DFT results

At the rev-vdW-DF2 level, Pt(111) with adsorbed Pt(CH3)(CO)2 (remark: a ligand is bound by another atom than usual) shows a q_Bader(ads) of -0.15 e, a ΔΦ (after minus before adsorption) at one adsorbate per 1.29 nm² of -0.13 eV and a harmonic ν_max of the adsorbate of 3065 cm-1.